Relaxed structures from a DFT study of P on As's site at the Ga core of the 30° Shockley partial in GaAs (F-43m)

They can include metastable forms and reference structures, such as a clean host or a free molecule. Learned potentials proposed many of the starting structures, and made any amorphous part.

The defect in the dipole's cell (As287Ga288P), relaxed in r2SCAN:
576
Lattice="21.4436 -19.6645 0.9696 20.3312 19.6645 -0.8532 0 0 16.0337" pbc="T T T"
As 12.495 9.411 -0.361
Ga 28.729 10.211 -0.281
As 17.198 6.135 -0.184
Ga 19.519 6.943 -0.152
Ga 26.472 6.936 -0.2
As 19.491 9.396 -0.164
As 26.429 9.387 -0.208
Ga 14.831 10.219 -0.234
Ga 21.808 10.208 -0.158
As 14.856 12.68 -0.206
Ga 24.117 13.478 -0.151
As 21.915 2.853 -0.072
Ga 17.262 3.684 -0.119
Ga 24.221 3.671 -0.098
As 24.163 6.123 -0.149
As 21.807 12.663 -0.123
Ga 17.189 13.49 -0.133
As 24.139 15.932 -0.076
Ga 22.027 0.401 0.045
As 17.252 15.946 -0.047
Ga 19.583 16.779 -0.02
As 12.97 -0.455 0.141
Ga 15.215 0.416 0.052
Ga 26.861 -2.856 0.236
Ga 12.988 -2.917 0.287
As 31.642 -3.582 0.394
Ga 10.731 -6.306 0.47
Ga 31.623 -6.063 0.494
As 10.758 -3.897 0.476
As 8.396 -7.016 0.599
Ga 6.102 -2.901 0.72
Ga 33.997 -2.8 0.861
As 6.141 -0.426 0.859
Ga 3.903 0.444 0.966
As 41.225 -0.422 1.099
Ga 38.934 0.414 1.16
As 4.22 2.887 1.203
As 34.158 -0.355 1.279
Ga 6.581 3.689 1.266
As 6.636 6.147 1.368
Ga 34.486 3.753 1.504
As 34.509 6.193 1.547
Ga 8.982 6.934 1.556
Ga 11.329 10.258 1.616
As 11.428 2.812 1.682
As 32.184 3.016 1.683
As 13.69 6.134 1.72
Ga 29.94 6.975 1.726
As 29.898 9.42 1.703
As 9.584 -0.621 1.764
Ga 13.744 3.678 1.797
As 27.639 6.135 1.799
Ga 16.019 6.949 1.805
As 16.002 9.405 1.784
As 22.963 9.389 1.842
Ga 18.328 10.215 1.837
Ga 25.273 10.201 1.805
As 25.265 12.653 1.835
As 18.434 2.859 1.909
As 25.384 2.857 1.91
Ga 20.747 3.672 1.919
Ga 27.681 3.679 1.851
As 20.683 6.124 1.861
Ga 22.996 6.937 1.852
As 18.341 12.671 1.874
Ga 20.661 13.489 1.892
As 23.221 -0.418 2.047
As 30.044 -0.402 1.954
Ga 25.522 0.404 2.009
As 20.711 15.945 1.976
Ga 23.027 16.776 1.958
As 16.278 -0.414 2.113
Ga 11.767 0.398 2.075
Ga 18.576 0.41 2.069
As 18.729 -16.787 2.208
Ga 21.04 -15.956 2.175
As 21.043 -3.684 2.19
Ga 16.409 -2.867 2.216
Ga 23.356 -2.869 2.191
As 21.104 -13.501 2.251
Ga 16.485 -12.668 2.318
Ga 23.424 -12.682 2.261
As 16.499 -10.219 2.335
As 23.449 -10.226 2.289
Ga 18.809 -9.405 2.291
Ga 25.774 -9.411 2.332
As 18.788 -6.952 2.273
As 25.768 -6.954 2.305
Ga 21.1 -6.137 2.257
As 14.117 -3.704 2.306
As 28.053 -3.675 2.283
Ga 30.374 -2.815 2.32
Ga 14.156 -6.158 2.352
Ga 28.093 -6.131 2.377
Ga 9.558 -3.01 2.408
Ga 32.166 0.671 2.377
As 30.449 -10.255 2.483
Ga 11.876 -9.441 2.468
As 11.862 -6.998 2.496
As 32.794 -6.93 2.534
Ga 7.236 -6.202 2.614
As 7.253 -3.757 2.669
Ga 7.495 0.416 2.746
Ga 35.135 -6.144 2.756
As 35.189 -3.686 2.842
Ga 37.546 -2.887 2.936
As 2.834 -0.423 2.975
Ga 0.549 0.422 3.035
As 37.788 -0.433 3.146
Ga 35.506 0.372 3.243
As 7.796 2.83 3.259
As 35.615 2.86 3.459
Ga 10.17 3.59 3.608
As 10.164 6.075 3.593
Ga 33.315 6.97 3.565
As 12.495 9.409 3.648
Ga 31.084 3.91 3.688
P 31.052 6.257 3.676
Ga 12.494 6.935 3.699
Ga 28.74 10.223 3.718
As 14.928 2.856 3.845
As 28.854 2.879 3.84
As 17.192 6.128 3.825
Ga 26.467 6.945 3.8
As 19.492 9.395 3.843
As 26.435 9.398 3.797
Ga 14.828 10.224 3.775
Ga 21.809 10.211 3.85
As 14.847 12.687 3.805
As 21.918 2.854 3.933
Ga 17.255 3.674 3.894
Ga 24.221 3.671 3.908
As 24.162 6.125 3.853
Ga 19.515 6.94 3.857
As 21.818 12.668 3.884
Ga 17.18 13.491 3.881
Ga 24.132 13.488 3.856
As 24.183 15.947 3.929
Ga 22.062 0.403 4.041
Ga 28.922 0.394 3.979
As 17.234 15.947 3.973
Ga 19.562 16.777 3.994
As 19.767 -0.417 4.063
As 26.635 -0.413 4.056
Ga 15.058 0.412 4.086
As 22.183 -16.781 4.173
Ga 17.576 -15.962 4.23
Ga 24.512 -15.95 4.184
As 17.576 -3.692 4.217
As 24.534 -3.687 4.219
Ga 19.878 -2.869 4.184
As 12.733 -0.434 4.197
As 17.636 -13.503 4.298
As 24.583 -13.495 4.268
Ga 19.946 -12.681 4.263
Ga 26.915 -12.682 4.331
As 19.964 -10.225 4.291
Ga 22.281 -9.408 4.289
As 15.323 -6.971 4.34
As 22.266 -6.953 4.27
Ga 17.627 -6.145 4.279
Ga 24.587 -6.141 4.294
Ga 12.941 -2.883 4.299
Ga 26.852 -2.859 4.252
As 13.038 -10.255 4.438
As 26.95 -10.221 4.35
Ga 15.341 -9.423 4.351
As 29.299 -6.93 4.408
As 31.66 -3.579 4.398
Ga 29.285 -9.403 4.459
Ga 10.672 -6.141 4.487
Ga 31.629 -6.062 4.5
As 10.638 -3.661 4.5
As 8.385 -6.993 4.603
Ga 6.171 -2.902 4.722
As 6.417 -0.437 4.817
Ga 34.038 -2.837 4.853
Ga 4.091 0.418 4.938
Ga 32.252 0.667 4.857
As 41.153 -0.423 5.128
Ga 38.865 0.417 5.201
As 4.249 2.875 5.202
As 34.373 -0.421 5.274
Ga 6.596 3.679 5.26
As 6.647 6.141 5.365
Ga 34.51 3.756 5.485
As 34.518 6.195 5.535
As 32.221 2.996 5.627
Ga 8.987 6.933 5.557
Ga 11.329 10.26 5.624
As 11.386 2.788 5.713
As 13.678 6.117 5.734
Ga 29.938 6.982 5.651
As 29.896 9.425 5.703
Ga 13.724 3.653 5.814
Ga 27.671 3.686 5.825
As 27.637 6.14 5.788
Ga 16.011 6.939 5.813
As 15.999 9.398 5.789
As 22.962 9.387 5.849
Ga 18.326 10.21 5.844
Ga 25.272 10.197 5.811
As 25.259 12.647 5.849
As 30.247 -0.344 5.949
As 18.44 2.859 5.915
As 25.377 2.857 5.918
Ga 20.751 3.672 5.926
As 20.684 6.124 5.868
Ga 22.997 6.935 5.857
As 18.344 12.666 5.878
Ga 20.664 13.488 5.896
Ga 18.594 0.41 6.04
Ga 25.484 0.404 6.046
As 20.718 15.944 5.974
Ga 23.034 16.782 5.951
As 16.303 -0.42 6.059
As 23.194 -0.421 6.074
As 18.714 -16.785 6.22
Ga 21.03 -15.954 6.187
As 21.04 -3.686 6.204
Ga 16.411 -2.872 6.209
Ga 23.351 -2.871 6.203
As 21.099 -13.498 6.26
Ga 16.491 -12.664 6.311
Ga 23.419 -12.674 6.271
As 16.501 -10.216 6.347
As 23.45 -10.219 6.297
Ga 18.81 -9.404 6.301
Ga 25.776 -9.404 6.342
As 18.786 -6.951 6.287
As 25.776 -6.945 6.314
Ga 14.161 -6.162 6.345
Ga 21.098 -6.138 6.268
As 14.12 -3.709 6.284
As 28.077 -3.655 6.288
Ga 30.403 -2.778 6.318
Ga 11.626 0.387 6.271
Ga 11.876 -9.444 6.439
As 11.866 -7.003 6.436
Ga 28.105 -6.117 6.383
As 30.451 -10.255 6.489
As 32.79 -6.929 6.545
Ga 7.23 -6.215 6.633
Ga 9.524 -3.008 6.625
As 7.227 -3.774 6.715
Ga 35.13 -6.142 6.775
As 35.175 -3.683 6.877
As 2.872 -0.415 6.914
Ga 7.352 0.436 6.947
Ga 37.527 -2.875 6.957
Ga 0.581 0.423 6.991
As 37.706 -0.416 7.201
As 9.517 -0.614 7.255
Ga 35.41 0.446 7.333
As 7.758 2.856 7.288
As 35.598 2.904 7.48
Ga 10.148 3.607 7.63
As 10.155 6.086 7.605
Ga 33.371 6.993 7.567
Ga 31.086 3.732 7.674
As 31.069 6.183 7.659
Ga 12.49 6.938 7.707
As 12.495 9.411 7.656
Ga 28.729 10.211 7.722
As 28.814 2.887 7.837
As 17.198 6.135 7.833
Ga 26.472 6.936 7.804
As 26.429 9.387 7.805
Ga 14.831 10.219 7.783
As 14.856 12.68 7.81
Ga 29 0.444 7.912
As 14.949 2.855 7.851
As 21.915 2.853 7.944
Ga 17.262 3.684 7.898
Ga 24.221 3.671 7.917
As 24.162 6.123 7.86
Ga 19.519 6.943 7.865
As 19.491 9.396 7.852
Ga 21.808 10.208 7.858
As 21.807 12.663 7.894
Ga 17.189 13.49 7.884
Ga 24.117 13.478 7.866
As 24.139 15.932 7.941
As 26.7 -0.408 8.032
As 17.252 15.946 7.97
Ga 19.583 16.78 7.997
As 19.725 -0.414 8.081
Ga 15.214 0.415 8.069
Ga 22.027 0.401 8.061
As 22.192 -16.781 8.171
Ga 17.576 -15.956 8.246
Ga 24.52 -15.953 8.182
As 17.561 -3.684 8.227
As 24.541 -3.683 8.225
Ga 19.866 -2.865 8.194
As 12.969 -0.456 8.157
As 17.629 -13.499 8.304
As 24.586 -13.498 8.267
Ga 19.942 -12.681 8.272
Ga 26.921 -12.692 8.333
As 19.967 -10.224 8.3
Ga 22.283 -9.407 8.299
As 22.271 -6.952 8.278
Ga 17.619 -6.138 8.289
Ga 24.592 -6.137 8.301
Ga 12.988 -2.917 8.303
Ga 26.861 -2.856 8.252
As 13.028 -10.221 8.445
As 26.951 -10.228 8.356
Ga 15.336 -9.41 8.36
As 15.312 -6.958 8.351
As 29.294 -6.933 8.417
As 31.643 -3.582 8.41
Ga 29.284 -9.407 8.466
Ga 10.731 -6.307 8.486
Ga 31.623 -6.064 8.511
As 10.758 -3.897 8.492
As 8.396 -7.017 8.607
Ga 6.102 -2.901 8.737
Ga 34 -2.804 8.877
As 6.142 -0.426 8.877
Ga 3.904 0.444 8.983
As 41.225 -0.421 9.115
Ga 38.934 0.414 9.176
As 4.22 2.887 9.22
As 34.163 -0.363 9.295
Ga 6.581 3.689 9.284
As 6.636 6.147 9.385
Ga 34.488 3.749 9.522
As 34.525 6.191 9.553
Ga 8.981 6.933 9.573
Ga 11.328 10.258 9.633
As 11.428 2.811 9.699
As 32.189 2.996 9.69
As 13.691 6.134 9.737
Ga 29.91 6.996 9.679
As 29.894 9.434 9.709
As 9.584 -0.621 9.78
Ga 13.744 3.678 9.814
As 27.625 6.134 9.805
Ga 16.02 6.949 9.822
As 16.002 9.405 9.801
Ga 25.274 10.201 9.819
As 18.434 2.859 9.926
As 25.383 2.856 9.926
Ga 20.748 3.672 9.936
Ga 27.681 3.678 9.865
As 20.686 6.125 9.876
Ga 23 6.936 9.866
As 22.965 9.389 9.858
Ga 18.328 10.215 9.854
As 18.341 12.671 9.891
As 25.266 12.652 9.85
Ga 20.662 13.489 9.91
As 30.042 -0.406 9.971
Ga 25.52 0.404 10.025
As 20.711 15.945 9.993
Ga 23.027 16.776 9.975
As 16.278 -0.413 10.129
As 23.219 -0.419 10.064
Ga 11.766 0.398 10.091
Ga 18.577 0.41 10.085
As 18.728 -16.786 10.224
Ga 21.04 -15.956 10.192
As 21.043 -3.684 10.206
Ga 16.41 -2.866 10.232
Ga 23.356 -2.869 10.208
As 21.102 -13.5 10.266
Ga 16.496 -12.668 10.328
Ga 23.423 -12.683 10.277
As 23.448 -10.226 10.305
Ga 18.81 -9.404 10.307
Ga 25.773 -9.412 10.348
As 18.789 -6.951 10.29
As 25.767 -6.955 10.322
Ga 21.101 -6.137 10.273
As 14.117 -3.703 10.323
As 28.052 -3.677 10.3
Ga 30.372 -2.819 10.336
As 16.501 -10.218 10.351
Ga 14.157 -6.157 10.368
Ga 28.093 -6.133 10.394
Ga 9.558 -3.01 10.424
Ga 32.17 0.656 10.392
As 30.449 -10.255 10.5
Ga 11.878 -9.441 10.482
As 11.863 -6.998 10.512
As 32.793 -6.931 10.551
Ga 7.238 -6.206 10.628
As 7.254 -3.76 10.685
Ga 35.136 -6.147 10.773
Ga 7.495 0.416 10.764
As 35.191 -3.689 10.859
Ga 37.547 -2.887 10.953
As 2.834 -0.423 10.992
Ga 0.549 0.422 11.053
As 37.791 -0.434 11.163
Ga 35.508 0.369 11.26
As 7.796 2.83 11.276
As 35.616 2.858 11.476
Ga 10.17 3.59 11.625
As 10.164 6.075 11.61
Ga 33.378 6.99 11.578
Ga 31.083 3.848 11.705
As 31.049 6.262 11.695
Ga 12.493 6.935 11.715
As 12.495 9.409 11.665
Ga 28.739 10.222 11.734
As 17.194 6.128 11.842
Ga 26.469 6.948 11.816
As 26.434 9.399 11.813
Ga 14.828 10.224 11.793
As 14.847 12.686 11.823
As 14.928 2.857 11.861
As 21.919 2.855 11.95
As 28.841 2.862 11.857
Ga 17.255 3.674 11.911
Ga 24.222 3.671 11.924
As 24.163 6.125 11.87
Ga 19.518 6.94 11.874
As 19.493 9.395 11.86
Ga 21.811 10.21 11.867
As 21.819 12.667 11.901
Ga 17.18 13.491 11.898
Ga 24.134 13.486 11.873
As 24.183 15.946 11.946
Ga 28.913 0.381 11.996
As 17.234 15.946 11.991
Ga 19.562 16.777 12.011
As 19.767 -0.416 12.08
As 26.627 -0.421 12.073
Ga 15.058 0.413 12.103
Ga 22.062 0.404 12.058
As 22.183 -16.78 12.189
Ga 17.577 -15.962 12.247
Ga 24.512 -15.951 12.201
As 17.578 -3.688 12.233
As 24.531 -3.691 12.236
Ga 19.879 -2.867 12.201
As 12.733 -0.434 12.214
As 17.637 -13.503 12.315
As 24.581 -13.496 12.285
Ga 19.947 -12.682 12.28
Ga 26.914 -12.682 12.348
As 19.964 -10.225 12.308
Ga 22.28 -9.409 12.306
As 22.265 -6.955 12.287
Ga 17.631 -6.14 12.296
Ga 24.586 -6.143 12.311
Ga 12.941 -2.883 12.316
Ga 26.848 -2.865 12.269
As 26.95 -10.221 12.367
Ga 15.349 -9.411 12.367
As 15.328 -6.962 12.357
As 29.298 -6.931 12.425
As 31.66 -3.581 12.415
As 13.05 -10.239 12.454
Ga 29.284 -9.404 12.476
Ga 10.673 -6.142 12.504
Ga 31.629 -6.063 12.517
As 10.638 -3.662 12.517
As 8.386 -6.995 12.62
Ga 6.172 -2.905 12.738
As 6.418 -0.44 12.834
Ga 34.041 -2.842 12.87
Ga 32.256 0.652 12.876
Ga 4.091 0.417 12.955
As 41.153 -0.423 13.145
Ga 38.865 0.417 13.219
As 4.249 2.874 13.218
As 34.38 -0.428 13.291
Ga 6.596 3.679 13.277
As 6.646 6.141 13.381
Ga 34.51 3.754 13.501
As 34.533 6.195 13.562
Ga 8.986 6.933 13.574
Ga 11.328 10.26 13.641
As 11.386 2.788 13.73
As 32.228 2.977 13.655
Ga 29.905 7.004 13.734
As 29.892 9.441 13.731
Ga 13.724 3.653 13.831
Ga 27.672 3.683 13.844
As 13.679 6.117 13.75
As 27.62 6.138 13.815
Ga 16.012 6.939 13.829
As 15.999 9.398 13.807
Ga 25.273 10.196 13.831
As 18.44 2.859 13.932
As 25.376 2.856 13.935
Ga 20.752 3.672 13.943
As 20.688 6.125 13.886
Ga 23.002 6.935 13.877
As 22.964 9.387 13.867
Ga 18.327 10.21 13.861
As 25.26 12.646 13.866
As 18.344 12.666 13.895
Ga 20.665 13.487 13.912
As 30.243 -0.349 13.964
As 20.718 15.944 13.991
Ga 23.034 16.781 13.968
As 16.303 -0.419 14.076
As 23.193 -0.422 14.091
Ga 18.595 0.41 14.057
Ga 25.483 0.403 14.063
As 18.714 -16.784 14.238
Ga 21.03 -15.953 14.204
As 21.04 -3.685 14.221
Ga 16.412 -2.871 14.226
Ga 23.351 -2.872 14.22
As 21.097 -13.498 14.279
Ga 16.502 -12.665 14.335
Ga 23.418 -12.675 14.288
As 23.449 -10.219 14.314
Ga 18.811 -9.403 14.319
As 18.787 -6.951 14.304
As 25.775 -6.946 14.331
Ga 21.099 -6.138 14.286
As 14.12 -3.708 14.301
As 28.075 -3.657 14.305
Ga 30.401 -2.782 14.334
Ga 11.626 0.387 14.288
As 16.503 -10.215 14.364
Ga 25.776 -9.405 14.359
Ga 14.162 -6.16 14.362
Ga 28.104 -6.119 14.4
As 30.451 -10.255 14.506
Ga 11.878 -9.444 14.458
As 11.866 -7.003 14.453
As 32.79 -6.929 14.562
Ga 9.524 -3.008 14.642
Ga 7.232 -6.219 14.653
As 7.228 -3.777 14.733
Ga 35.13 -6.143 14.794
As 35.174 -3.684 14.896
As 2.872 -0.416 14.931
Ga 37.526 -2.875 14.975
Ga 0.582 0.423 15.008
Ga 7.352 0.436 14.964
As 37.706 -0.415 15.219
As 9.517 -0.614 15.272
As 7.758 2.856 15.304
Ga 35.41 0.447 15.351
As 35.598 2.905 15.498
Ga 10.148 3.607 15.647
As 10.155 6.086 15.621
Ga 33.37 6.993 15.586
Ga 31.087 3.733 15.692
As 31.069 6.184 15.71
Ga 12.49 6.938 15.724
Ga 29 0.443 15.928
As 14.949 2.855 15.868
As 28.815 2.887 15.856
As 26.7 -0.408 16.049
As 19.725 -0.414 16.098
As 22.192 -16.782 16.188
Ga 24.521 -15.953 16.198
As 17.561 -3.684 16.244
As 24.541 -3.683 16.242
Ga 19.866 -2.865 16.211
Ga 17.576 -15.956 16.264
As 17.63 -13.499 16.331
As 24.586 -13.498 16.284
Ga 19.943 -12.68 16.294
Ga 26.921 -12.692 16.35
As 19.967 -10.224 16.318
Ga 22.283 -9.407 16.316
As 22.271 -6.952 16.295
Ga 17.619 -6.138 16.306
Ga 24.592 -6.137 16.318
As 26.951 -10.228 16.373
Ga 15.336 -9.41 16.377
As 15.312 -6.958 16.368
As 29.294 -6.933 16.434
As 13.028 -10.221 16.464
Ga 29.284 -9.407 16.483
